First-principles data

Formula, Space group, Theory, Energy separation between the two highest valence bands [eV]
Ta2Sr2O7, #36, r²SCAN, 0.01
Al2MgI8, #12, r2SCAN+rVV10, 0.03
BaGeMoO6, #149, r²SCAN, 0.25
WAlInO6, #163, r²SCAN, 0.00